Simulation summary

Crystal; Space group; System; Method; Remark; Result
lithium–yttrium neutral-atom pair in isolation; -; lowest electronic state found, head-on collision, by centre-of-mass energy; scalar-relativistic ωB97M-V; not checked against measurements; "distance of closest approach (at 1000 eV) 0.3069 Å; distance of closest approach (at 3000 eV) 0.1764 Å"
SiMe3(NMe2) adsorbed on β-Si3N4(0001) with 6.0 NH2 and 6.0 NH per nm²; -; coverage 0.67 per nm², intact; HSE06-D3//r2SCAN+rVV10; not checked against measurements; adsorption energy (negative if bound) -0.62 eV
ZrHCl⁺ + H + 2e⁻ channel in electron ionization of gaseous ZrH2Cl; -; -; CCSD(T)//ωB97X-D3(BJ); "not checked against measurements; a structure keeps a stray imaginary mode"; thermochemical threshold energy at 0 K 10.19 eV
m-hafnium(IV) oxide; -; complex formed by an O vacancy and an O vacancy, charge -1, spin 1/2, on the O site with 4 Hf at a mean 2.20 Å and the O site with 4 Hf at a mean 2.20 Å, about Ci symmetry, nucleus: O with 3 Hf at 2.04 to 2.13 Å, 3.69 Å from the atom with the most spin, mean of 2 alike; PBEsol on HSE06 geometries; -; "isotropic ¹⁷O hyperfine coupling a -2.63 MHz; axial ¹⁷O hyperfine coupling b (A∥ = a + 2b) -0.37 MHz; quadrupole coupling eQVzz/h of ¹⁷O -0.47 MHz; net spin on the atom (in its Voronoi cell) 0.014 electrons"
an isolated pair of neutral Pd and Sb atoms; -; lowest electronic state found, relative to the separate atoms; scalar-relativistic PBE0; not checked against measurements; "interaction energy (1.4 Å apart) 44.09 eV; interaction energy (1.5 Å apart) 27.43 eV; interaction energy (1.6 Å apart) 16.68 eV; interaction energy (1.8 Å apart) 5.175 eV; interaction energy (2 Å apart) 0.504 eV; interaction energy (2.2 Å apart) -1.222 eV"
CH3CHO/Ru(0001); -; -; r2SCAN+rVV10//rev-vdW-DF2; the same calculation in rev-vdW-DF2 missed its lab check; "adsorption energy (negative if bound) -1.44 eV; formation energy (against CH4(g), H2O(g) and H2(g)) 1.43 eV"
a-InGaZnO4 (low density, 5.24 g/cc); -; O atom (bonded to 2 Ga and 1 Zn at 1.79 to 1.91 Å), defect-free, quenched sample 3; HSE06 on r2SCAN geometries; "such values missed their lab check; a learned potential made the glass"; quadrupole coupling C_Q of ¹⁷O 3.79 MHz
non-crystalline Ta2O5 with 4.7 surface OH groups per square nanometer; -; reaction Ru(tmm)(CO)3 → Ru(tmm)(CO)2* + CO (Ru(tmm)(CO)3 = tricarbonyl(trimethylenemethane)ruthenium), 1.27 nm² cell, gas at 10 Pa; transition-state theory on rev-vdW-DF2//r2SCAN+rVV10; "this method missed its lab check on sticking probabilities; one patch of a glass that a learned potential made; the slab has a lower form"; "Arrhenius activation energy of the reaction from the adsorbed state (250 °C) 1.60 eV; log10 of the rate constant of the reaction from the adsorbed state in s⁻¹ (250 °C) -2.7; log10 of the reverse rate constant in s⁻¹ (250 °C) 8.0; log10 of the reaction probability per collision (250 °C) -14.1"
2H-tungsten(IV) selenide; -; complex formed by Se-site N and Se-site O, 2H polytype, at the measured lattice, charge -1, atom: N with 3 W at 2.02 Å and 1 O at 2.40 Å, part of the defect; HSE06 ΔSCF on r2SCAN geometries; such values missed their lab check; core-level N 1s binding-energy shift (relative to N on Se's site at charge -1) -0.10 eV
one K atom on free-standing monolayer 1H-WSe2 with two Se vacancies, one in each face and as close as they can be; -; -; HSE06+rVV10 on r2SCAN+rVV10 geometries; "not checked against measurements; the top is a crossing of two electronic states; the highest hop lies on one face, not in the crossing"; barrier to pass through the sheet from where it lands 5.49 eV
H2* dissociation to 2 H* on (CH3)3CN/Mo(110) at a coverage of 2.9 (CH3)3CN/nm²; -; 1.75 nm² cell; optB88-vdW//rev-vdW-DF2; "the same calculation in rev-vdW-DF2 missed its lab check on clean surfaces' barriers; an adsorbed state may be short-lived; it may split as it lands"; activation barrier from the adsorbed reactant 0.08 eV
α-aluminum(III) oxide; -; O vacancy, charge -1, spin 1/2, about C1 symmetry, nucleus: O with 4 Al at 1.84 to 2.04 Å, 2.04 Å from the atom with the most spin; DFT-HSE06; this charge is never the stable one; net p spin on the atom (in its PAW sphere) 0.025 electrons
amorphous SiO2 surface at a coverage of 4.1 Si-CH3 groups per nm²; -; "C atom (in a molecule with no bond to the surface; bonded to 3 F and C; one of 2 alike) of intact adsorbed hexafluoroacetylacetone (enol), coverage 0.69 per nm²"; PBEsol ΔSCF on r2SCAN+rVV10 geometries; "not checked against measurements; one small patch, and a learned potential made the glass; at best metastable, as a reacted form is lower"; core-level C 1s binding-energy shift (relative to C bonded to 3 F and C in gaseous Hhfac, 1.32, 1.34, 1.35 and 1.54 Å from its heavy neighbours) -1.22 eV
amorphous In-Ga-Zn-O (In:Ga:Zn = 3:1:1); -; "Zn atom (bonded to 4 O; 3.64 Å from the defect) at an O vacancy holding one H (charge +1; as H on metal; the missing O was bonded to 2 In and 1 Zn; nearest metals In at 1.9 Å, In at 2.2 Å, Zn at 3.0 Å, Ga at 3.2 Å and In at 3.7 Å)"; DFT-r2SCAN; "such values missed their lab check; a learned potential made the glass; includes a lasting rearrangement of the glass; the sign means little, as η is near 1"; "quadrupole coupling C_Q of ⁶⁷Zn 20.5 MHz; field-gradient asymmetry η 0.99"
Ga vacancy near the interface of Al2O3 on GaN(0001); -; 6.1 Å into the GaN from interface 1, the Ga face, (0001), of GaN against Al2O3, at a site bonded to 4 N; DFT-HSE06; "one site in one model; a broken-symmetry spin state; this method missed its lab check"; effective correlation energy U (charge 0) 0.69 eV
wurtzite ZnO with 25% Ca on the cation sublattice; -; (0001) film at -1% biaxial strain, one quasi-random Zn36Ca12O48 cell, single domain; DFT-r2SCAN; not checked against measurements; "elastic constant C11 171 GPa; elastic constant C12 113 GPa; elastic constant C13 102 GPa; elastic constant C33 149 GPa; elastic constant C44 32 GPa"
fluorinated rutile SnO2(110), with 9.3 F per nm²; -; reaction Sn* + 4 F* + Si(CH3)3(OCH3)(g) → Sn vacancy + SnF3(OCH3)(g) + SiF(CH3)3(g) at a top Sn atom (originally bonded to 5 O and 1 F), 1.29 nm² cell; HSE06-D3(BJ)//r2SCAN+rVV10; "r2SCAN+rVV10 missed its lab check on which materials etch; sensitive to the slab's thickness"; overall reaction energy per atom removed 5.42 eV
Si(nPr)Cl3 adsorbed on bare α-MoO3(010); -; coverage 0.77 per nm², intact; r2SCAN+rVV10; -; "net Bader charge on the adsorbate 0.04 e; vacuum level shift on adsorption -0.09 eV"
TaNi2Te3; P2_1/m; r2SCAN structure, axes b < a < c; r2SCAN with spin–orbit coupling + Boltzmann transport with a constant relaxation time; "the same calculation in r2SCAN missed its lab check on Hall coefficients for a constant mean free path; without dispersion, so weakly bound layers or chains may lie too far apart; the mean Hall coefficient's sign depends on the scattering that is assumed; so anisotropic that a polycrystal's value can lie far from the mean; numerically unsure, as it hardly conducts in one direction"; ordinary weak-field Hall coefficient at 295 K (negative if electron-like) (averaged over directions) -5.10 ×10⁻¹⁰ m³/C
Pt(111) with an adlayer of P atoms; -; 1.29 nm² cell; rev-vdW-DF2; -; "mean formation energy per adsorbate (0.8 per nm², against PH3(g) and H2(g)) -2.35 eV; mean formation energy per adsorbate (2.3 per nm², against PH3(g) and H2(g)) -2.23 eV; mean formation energy per adsorbate (4.7 per nm², against PH3(g) and H2(g)) -2.11 eV; mean formation energy per adsorbate (5.4 per nm², against PH3(g) and H2(g)) -2.00 eV; mean formation energy per adsorbate (6.2 per nm², against PH3(g) and H2(g)) -1.87 eV; mean formation energy per adsorbate (7.0 per nm², against PH3(g) and H2(g)) -1.75 eV"
gas-phase reaction SbH3 → SbH2 + H; -; -; a collision-limit estimate on ωB97M-V//PBE0-D3(BJ); not checked against measurements; "log10 of an upper bound on the high-pressure rate constant in s⁻¹ (200 °C) -13.6; log10 of an upper bound on the high-pressure rate constant in s⁻¹ (300 °C) -8.3; log10 of an upper bound on the high-pressure rate constant in s⁻¹ (400 °C) -4.6"
wurtzite gallium mononitride; P6_3mc; complex formed by Ga-site B and a Ga vacancy, net spin 1 μB at charge -2 and 0 μB at charge -3; DFT-HSE06; -; "mass-weighted displacement ΔQ between the charge states (-2/-3) 1.55 amu^½ Å; largest displacement of an atom between the charge states (-2/-3) 0.11 Å"
B2 adsorbed on the (110) facet of Al3Ta with Al as the terminating layer; -; -; optB88-vdW//rev-vdW-DF2; the same calculation in rev-vdW-DF2 missed its lab check; formation energy (against BH3(g) and H2(g)) -0.37 eV
bare W(110); -; ordered monolayer of the phosphonic acid C11H25O3P (R-PO(OH)2 → RPO3H* + ½ H2, R = undecyl); BEEF-vdW on rev-vdW-DF2 geometries; this kind of calculation missed its lab check; packing density with the lowest energy per molecule (out of 3.54, 4.04 and 4.72) 4.72 molecules/nm²
Si(100)-2×1 with the dangling bond of every dimer atom saturated by one H; -; "etch step (*Si)SiBr3 → *SiBr + SiBr2(g) (SiBr2 leaving; once the site has reacted with 2 HBr), 1.18 nm² cell"; HSE06-D3(BJ)//r2SCAN+rVV10 with a ωB97M-V cluster correction; "not checked against measurements; may include the relief of strain in an etched pit"; reaction energy (to the adsorbed products, before desorption) 1.13 eV
gaseous RhCp(PF3); -; name: (cyclopentadienyl)(trifluorophosphine)rhodium; r2SCAN-D4//ωB97X-D3(BJ); not checked against measurements; anion vertical detachment energy 2.15 eV
perovskite cell of 4 SrTiO3 units with 1 of its titanium atoms replaced by cerium; -; stress-free, space group P1, pseudocubic axes a ≤ b ≤ c; r2SCAN+rVV10; not checked against measurements; "lattice constant a 3.973 Å; lattice constant b 3.974 Å; lattice constant c 4.104 Å; volume per formula unit 64.81 Å³; mean bond angle at the anions that join octahedra 161.3 degrees; largest deviation of a cell angle from 90° 0.2 degrees"
outdiffusion of atomic hydrogen at the nickel/silicon-terminated NiSi(010) surface; -; axes b < a < c, 1.7 H atoms/nm², from its most stable site up to 2.15 Å deep to that on the surface; r2SCAN+rVV10 on rescaled rev-vdW-DF2 geometries; not checked against measurements; overall barrier (without zero-point energy) 0.15 eV
TaPtTe5; Cmcm; r2SCAN structure, axes a < b < c; LAK; without dispersion, so weakly bound layers or chains may lie too far apart; ballistic conductance per area (across the (111) plane) 0.245 ×10¹⁵ S/m²
Cu; Fm-3m; free-standing 0.76 nm thick (110) film, 6 atomic layers, with 5.5 O atoms/nm² adsorbed in an ordered layer on the top face, 300 K, current along [1-10]; PBEsol on rescaled r2SCAN geometries; not checked against measurements; "ballistic conductance per width 7.20 G₀/nm; ballistic conductance per cross-sectional area 0.738 ×10¹⁵ S/m²; ratio to the bulk's ballistic conductance per area 0.623; ratio to the bulk's conductivity (at the same constant relaxation time) 0.355; ratio to the clean film's ballistic conductance (along the same crystal direction) 0.548"
La2Si2O7 in non-crystalline form; -; reaction La-O + H2O → La-OH + H-O of one molecule with one La-O bond, at one 2.75 Å bond picked for a low transition state, with the attacked La bonded to 8 O, and the leaving O to 1 Si and 2 La at angles of 92° and 98° to the bond; PBE0-D3(BJ) on r2SCAN+rVV10 geometries; "barely checked against measurements; a learned potential made the glass; other bonds change too; probably about 0.2 eV too low, to judge by coupled cluster on molecules; the search is unsure in glasses with a metal; the attacked bond doesn't fully break; the product is barely a minimum"; "transition-state energy (relative to the free gas and the empty glass) -0.61 eV; activation barrier (from the molecule's lowest state beside the bond) 0.18 eV"
gaseous Me-amd; -; name: the neutral radical of the N,N'-dimethylacetamidinato ligand; binary-encounter-Bethe (BEB) theory on Hartree-Fock orbitals with an ωB97M-V threshold; not checked against measurements; electron energy at the peak of the ionization cross section 80 eV